Computed values

Silicon-site niobium (Nb_Si) in zinc-blende GeSi was studied in DD-RSH-CAM, where its Δr(Nb) from the lattice site, q = 0 equals 0.37 angstrom.